Within r²SCAN, intrinsic part, bands filled at 300 K, Ta6W3Re (space group P21/m) (remark: two meshes differ by 67) is found to have an unconventional spin Hall conductivity (r²SCAN, spin polarisation along the spin flow) of 100 ħ/e S/cm.
Within r²SCAN, intrinsic part, bands filled at 300 K, K4Nb15O24 (space group C2/m) is found to have an unconventional spin Hall conductivity (r²SCAN, spin polarisation along the spin flow) of 121 ħ/e S/cm and an intrinsic spin Hall conductivity calculated with r²SCAN of -73 ħ/e S/cm.
Within r²SCAN, intrinsic part, bands filled at 300 K, rock-salt YSb (space group Fm-3m) is found to have an unconventional spin Hall conductivity (r²SCAN, spin polarisation along the spin flow) of 0 ħ/e S/cm and an intrinsic spin Hall conductivity calculated with r²SCAN of 63 ħ/e S/cm.
Hf3CuN (space group Cmcm) was studied in r²SCAN, intrinsic part, bands filled at 300 K, where its unconventional spin Hall conductivity (r²SCAN, spin polarisation along the spin flow) equals 168 ħ/e S/cm and its intrinsic spin Hall conductivity calculated with r²SCAN equals -42 ħ/e S/cm.
Within r²SCAN, intrinsic part, bands filled at 300 K, NaCl-type LaSb is found to have an unconventional spin Hall conductivity (r²SCAN, spin polarisation along the spin flow) of 0 ħ/e S/cm and an intrinsic spin Hall conductivity calculated with r²SCAN of -4 ħ/e S/cm.
WNi8 (space group I4/mmm) was studied in r²SCAN, intrinsic part, bands filled at 300 K (remark: without its moments), where its unconventional spin Hall conductivity (r²SCAN, spin polarisation along the spin flow) equals 25 ħ/e S/cm and its intrinsic spin Hall conductivity calculated with r²SCAN equals 678 ħ/e S/cm.
Within r²SCAN, intrinsic part, bands filled at 300 K, La2Ir9B6 (space group P6/mmm) is found to have an unconventional spin Hall conductivity (r²SCAN, spin polarisation along the spin flow) of 67 ħ/e S/cm and an intrinsic spin Hall conductivity calculated with r²SCAN of -227 ħ/e S/cm.
Pd6AuTe (space group Fm-3m) was studied in r²SCAN, intrinsic part, bands filled at 300 K, where its unconventional spin Hall conductivity (r²SCAN, spin polarisation along the spin flow) equals 0 ħ/e S/cm and its intrinsic spin Hall conductivity calculated with r²SCAN equals 370 ħ/e S/cm.
Within r²SCAN, intrinsic part, bands filled at 300 K, Hf2MoAl3 (space group R-3m) is found to have an unconventional spin Hall conductivity (r²SCAN, spin polarisation along the spin flow) of 47 ħ/e S/cm and an intrinsic spin Hall conductivity calculated with r²SCAN of -461 ħ/e S/cm.
Within r²SCAN, intrinsic part, bands filled at 300 K, α-Ta2C (space group P-3m1) is found to have an unconventional spin Hall conductivity (r²SCAN, spin polarisation along the spin flow) of 78 ħ/e S/cm and an intrinsic spin Hall conductivity calculated with r²SCAN of -1181 ħ/e S/cm.
Ni2SbTe (space group P-6m2) was studied in r²SCAN, intrinsic part, bands filled at 300 K, where its unconventional spin Hall conductivity (r²SCAN, spin polarisation along the spin flow) equals 129 ħ/e S/cm and its intrinsic spin Hall conductivity calculated with r²SCAN equals 232 ħ/e S/cm.
Within r²SCAN, intrinsic part, bands filled at 300 K, Nb3GaC (space group Cmcm) is found to have an unconventional spin Hall conductivity (r²SCAN, spin polarisation along the spin flow) of 79 ħ/e S/cm and an intrinsic spin Hall conductivity calculated with r²SCAN of -541 ħ/e S/cm.
VMo (space group Cmmm) was studied in r²SCAN, intrinsic part, bands filled at 300 K, where its unconventional spin Hall conductivity (r²SCAN, spin polarisation along the spin flow) equals 97 ħ/e S/cm and its intrinsic spin Hall conductivity calculated with r²SCAN equals -331 ħ/e S/cm.
Th3IrTe2 (space group C2/m) was studied in r²SCAN, intrinsic part, bands filled at 300 K, where its unconventional spin Hall conductivity (r²SCAN, spin polarisation along the spin flow) equals 202 ħ/e S/cm and its intrinsic spin Hall conductivity calculated with r²SCAN equals -299 ħ/e S/cm.
Ba5Bi3O11 (space group Amm2) was studied in r²SCAN, intrinsic part, bands filled at 300 K (remark: without its moments), where its unconventional spin Hall conductivity (r²SCAN, spin polarisation along the spin flow) equals 70 ħ/e S/cm and its intrinsic spin Hall conductivity calculated with r²SCAN equals 54 ħ/e S/cm.
Ti5N2 (space group C2/c) was studied in r²SCAN, intrinsic part, bands filled at 300 K, where its unconventional spin Hall conductivity (r²SCAN, spin polarisation along the spin flow) equals 24 ħ/e S/cm and its intrinsic spin Hall conductivity calculated with r²SCAN equals -43 ħ/e S/cm.
SbTeSe3 (space group P-1) was studied in r²SCAN, intrinsic part, bands filled at 300 K, where its unconventional spin Hall conductivity (r²SCAN, spin polarisation along the spin flow) equals 3 ħ/e S/cm and its intrinsic spin Hall conductivity calculated with r²SCAN equals 0 ħ/e S/cm.
LaZnSn (space group P63/mmc) was studied in r²SCAN, intrinsic part, bands filled at 300 K, where its unconventional spin Hall conductivity (r²SCAN, spin polarisation along the spin flow) equals 4 ħ/e S/cm and its intrinsic spin Hall conductivity calculated with r²SCAN equals -13 ħ/e S/cm.
Within r²SCAN, intrinsic part, bands filled at 300 K, YHf2N3 (space group P-3m1) is found to have an unconventional spin Hall conductivity (r²SCAN, spin polarisation along the spin flow) of 104 ħ/e S/cm and an intrinsic spin Hall conductivity calculated with r²SCAN of 34 ħ/e S/cm.
ordered Hf0.8Ti0.2C (space group I4/m) was studied in r²SCAN, intrinsic part, bands filled at 300 K, where its unconventional spin Hall conductivity (r²SCAN, spin polarisation along the spin flow) equals 15 ħ/e S/cm and its intrinsic spin Hall conductivity calculated with r²SCAN equals -427 ħ/e S/cm.
Within r²SCAN, intrinsic part, bands filled at 300 K, TaW (space group Fd-3m) is found to have an unconventional spin Hall conductivity (r²SCAN, spin polarisation along the spin flow) of 0 ħ/e S/cm and an intrinsic spin Hall conductivity calculated with r²SCAN of -532 ħ/e S/cm.
Within r²SCAN, intrinsic part, bands filled at 300 K, 1T-SiTe2 (space group P-3m1) is found to have an unconventional spin Hall conductivity (r²SCAN, spin polarisation along the spin flow) of 64 ħ/e S/cm and an intrinsic spin Hall conductivity calculated with r²SCAN of 123 ħ/e S/cm.
Y5CuPb3 (space group P63/mcm) was studied in r²SCAN, intrinsic part, bands filled at 300 K, where its unconventional spin Hall conductivity (r²SCAN, spin polarisation along the spin flow) equals 72 ħ/e S/cm and its intrinsic spin Hall conductivity calculated with r²SCAN equals -132 ħ/e S/cm.
Within r²SCAN, intrinsic part, bands filled at 300 K, MgSb2 (space group C2/m) is found to have an unconventional spin Hall conductivity (r²SCAN, spin polarisation along the spin flow) of 155 ħ/e S/cm and an intrinsic spin Hall conductivity calculated with r²SCAN of 117 ħ/e S/cm.